We ran r²SCAN+rVV10 on trigonal Li₃Ba₂AgTe₄ [P-3m1] and found that its G is 18 GPa and its Young's modulus (Y) is 45 GPa. We ran r²SCAN+rVV10 on tetragonal HfTaGa₆ [P4/mmm] and found that its G is 98 GPa and its Young's modulus (Y) is 236 GPa. We ran r2SCAN on KDySiO4 [Pnma] and found that its G is 50 GPa and its Young's modulus (Y) is 131 GPa. We ran PBEsol on tetragonal BaLa₉Al₂N₈ [P4mm] and found that its G is 45 GPa and its Young's modulus (Y) is 115 GPa.